DFT results

compound & theory & remark & result \\
\hline
isolated Ni adatom at a close-packed step edge of Cu(100) & transition-state theory on RPBE with r2SCAN+rVV10's prefactor & the same calculation in r2SCAN+rVV10 missed its lab check on barriers & rate per path of descending the step by a hop (25 °C) 8.6e-06 s⁻¹; rate per path of descending the step by a hop (100 °C) 0.032 s⁻¹; rate per path of descending the step by a hop (250 °C) 370 s⁻¹; rate per path of descending the step by a hop (400 °C) 66000 s⁻¹ \\
single adatom of Mn at a step of type A (square microfacet) on Ag(111) & transition-state theory on r2SCAN+rVV10 & this method missed its lab check on barriers; the adatom is metastable, as it's lower once it enters or rearranges the surface & rate per path of descending the step by a hop (25 °C) 230000 s⁻¹; rate per path of descending the step by a hop (100 °C) 5.7e+06 s⁻¹; rate per path of descending the step by a hop (250 °C) 2.2e+08 s⁻¹; rate per path of descending the step by a hop (400 °C) 1.7e+09 s⁻¹ \\
a single Pd adatom at a close-packed step of Pt(100) & transition-state theory on RPBE with r2SCAN+rVV10's prefactor & the same calculation in r2SCAN+rVV10 missed its lab check on barriers & rate per path of descending the step by a hop (25 °C) 0.025 s⁻¹; rate per path of descending the step by a hop (100 °C) 17 s⁻¹; rate per path of descending the step by a hop (250 °C) 28000 s⁻¹; rate per path of descending the step by a hop (400 °C) 1.7e+06 s⁻¹ \\
a single Cr adatom at a close-packed step of Au(100) & transition-state theory on PBEsol with r2SCAN+rVV10's prefactor & the same calculation in r2SCAN+rVV10 missed its lab check on barriers & rate per path of descending the step by a hop (25 °C) 3.4e-05 s⁻¹; rate per path of descending the step by a hop (100 °C) 0.092 s⁻¹; rate per path of descending the step by a hop (250 °C) 770 s⁻¹; rate per path of descending the step by a hop (400 °C) 110000 s⁻¹ \\
single adatom of Ni at a step of type A (square microfacet) on Ir(111) & transition-state theory on PBEsol with r2SCAN+rVV10's prefactor & the same calculation in r2SCAN+rVV10 missed its lab check on barriers; functionals disagree on its spin & rate per path of descending the step by a hop (25 °C) 87000 s⁻¹; rate per path of descending the step by a hop (100 °C) 2.9e+06 s⁻¹; rate per path of descending the step by a hop (250 °C) 1.5e+08 s⁻¹; rate per path of descending the step by a hop (400 °C) 1.4e+09 s⁻¹ \\
a single Mg adatom at an A step (with a square microfacet) of Mg(0001) & transition-state theory on PBEsol with r2SCAN+rVV10's prefactor & the same calculation in r2SCAN+rVV10 missed its lab check on barriers; only a scale, as the barrier is under 3 kT & rate per path of descending the step by a hop (400 °C) 3.2e+11 s⁻¹ \\
one adsorbed Hf atom at an A-type step (square, {100}-like step face) on Hf(0001) & transition-state theory on r2SCAN+rVV10 with PBEsol's prefactor & this method missed its lab check on barriers; the slab's magnetism may be an artefact & rate per path of descending the step by a hop (25 °C) 5.1e-19 s⁻¹; rate per path of descending the step by a hop (100 °C) 6.6e-13 s⁻¹; rate per path of descending the step by a hop (250 °C) 6.1e-06 s⁻¹; rate per path of descending the step by a hop (400 °C) 0.044 s⁻¹ \\
a single Mg adatom at a close-packed step of W(110) & transition-state theory on PBEsol with r2SCAN+rVV10's prefactor & the same calculation in r2SCAN+rVV10 missed its lab check on barriers & rate per path of descending the step by a hop (25 °C) 710 s⁻¹; rate per path of descending the step by a hop (100 °C) 65000 s⁻¹; rate per path of descending the step by a hop (250 °C) 1.1e+07 s⁻¹; rate per path of descending the step by a hop (400 °C) 1.9e+08 s⁻¹ \\
single adatom of Ti at a step of type A (square microfacet) on Os(0001) & transition-state theory on PBEsol with r2SCAN+rVV10's prefactor & the same calculation in r2SCAN+rVV10 missed its lab check on barriers & rate per path of descending the step by a hop (25 °C) 7.1 s⁻¹; rate per path of descending the step by a hop (100 °C) 1700 s⁻¹; rate per path of descending the step by a hop (250 °C) 820000 s⁻¹; rate per path of descending the step by a hop (400 °C) 2.6e+07 s⁻¹ \\
a single Al adatom at a B step (with a triangular microfacet), with Ti in every second site of its edge, of Al(111) & transition-state theory on r2SCAN+rVV10 with PBEsol's prefactor & this method missed its lab check on barriers; the slab's magnetism may be an artefact; the added element's arrangement is assumed & rate per path of descending the step by a hop (25 °C) 1.1e+06 s⁻¹; rate per path of descending the step by a hop (100 °C) 2.2e+07 s⁻¹; rate per path of descending the step by a hop (250 °C) 6.4e+08 s⁻¹; rate per path of descending the step by a hop (400 °C) 4.1e+09 s⁻¹ \\
isolated Mo atom adsorbed at the B-type ledge of Co(0001) (triangular microfacet geometry) & transition-state theory on RPBE & the same calculation in r2SCAN+rVV10 missed its lab check on barriers; the search for paths was incomplete; a saddle lies slightly off the traced path & rate per path of descending the step by a hop (25 °C) 0.73 s⁻¹; rate per path of descending the step by a hop (100 °C) 270 s⁻¹; rate per path of descending the step by a hop (250 °C) 230000 s⁻¹; rate per path of descending the step by a hop (400 °C) 9.6e+06 s⁻¹ \\
single adatom of Zn at a step of type A (square microfacet) on Rh(111) & transition-state theory on RPBE with PBEsol's prefactor & the same calculation in r2SCAN+rVV10 missed its lab check on barriers & rate per path of descending the step by a hop (25 °C) 1.6e+09 s⁻¹; rate per path of descending the step by a hop (100 °C) 6.7e+09 s⁻¹; rate per path of descending the step by a hop (250 °C) 3.4e+10 s⁻¹; rate per path of descending the step by a hop (400 °C) 8.5e+10 s⁻¹ \\
a single Bi adatom at a close-packed step of V(110) & transition-state theory on RPBE with PBEsol's prefactor & the same calculation in r2SCAN+rVV10 missed its lab check on barriers; the adatom is metastable, as it's lower once it enters or rearranges the surface & rate per path of descending the step by a hop (25 °C) 0.00071 s⁻¹; rate per path of descending the step by a hop (100 °C) 0.86 s⁻¹; rate per path of descending the step by a hop (250 °C) 2800 s⁻¹; rate per path of descending the step by a hop (400 °C) 250000 s⁻¹ \\